First-principles data

formula & space group & method & ΔE$_f$ [eV/atom] \\
\hline
Ir3Ni3Ge2Si2 & Cm & r2SCAN meta-GGA & -0.29 \\